## SnTi2O6 (space group #162), gap: HSE06, wavelength: 589, thickness: 500
r2SCAN with independent particles and HSE06's gap results
spread of the onset of absorption between polarisations: 0.03 eV
absorption coefficient at 589 nm: 0.00 per μm
limiting solar efficiency of a film 500 nm thick: 0.0 %
electronic permittivity by independent particles: 5.14
Abbe number: 20.0